WC-type tantalum nitride | r²SCAN | magnetization M 0.00 Bohr magnetons per atom